Task: estimate the TPSS result for tetragonal C4Nb4Ti in No. 87 (ε_[110] = +2%, uniaxial).
Answer: density of states N(E) averaged over approximately EF ± 0.2 eV 0.483 states/eV per atom

Q: What does TASK give for Y3PtCd2 in P-3m1?
A: The density of states N(E) averaged over approximately EF ± 0.2 eV is 0.492 states/eV per atom.

Q: What does HSE06 give for tetragonal Al4Hf2Y in No. 139 ((001)-plane biaxial strain: -0.8%)?
A: The density of states N(E) averaged over approximately EF ± 0.2 eV is 0.537 states/eV per atom.

Q: What does r²SCAN-L give for hexagonal Ag3Sn in No. 194 ((10-10)-plane biaxial strain: +1.6%) (remark: doubtful)?
A: The density of states N(E) averaged over approximately EF ± 0.2 eV is 0.277 states/eV per atom.

Q: What does HSE03 give for tetragonal Ag5Al2 in No. 139?
A: The density of states N(E) averaged over approximately EF ± 0.2 eV is 0.216 states/eV per atom.

Q: What does WC give for orthorhombic Ca2CuO3 (dicalcium cuprate) in No. 71?
A: The density of states N(E) averaged over approximately EF ± 0.2 eV is 0.117 states/eV per atom.

Q: What does r²SCAN+rVV10 give for SbAl4PAs4 in Imm2 (at 2 GPa)?
A: The density of states N(E) averaged over approximately EF ± 0.2 eV is 0.240 states/eV per atom.

Q: What does rMS-RPBEl give for orthorhombic AuCuPtSc in No. 47?
A: The density of states N(E) averaged over approximately EF ± 0.2 eV is 0.555 states/eV per atom and the mean magnitude of the group velocity on the Fermi surface is 4.442 10⁵ m/s.